Simulation summary

At the HSE06 level, substrate-free 1L 2H-WSe2 with one Zn adatom (remark: not checked against measurements) shows a formation energy when neutral (from hcp Zn) of 1.15 eV. According to HSE06, substrate-free 1L 2H-WS2 with one Ca adatom (remark: depends on the cell's size; not checked against measurements) has a formation energy when neutral (from fcc Ca) of 1.20 eV.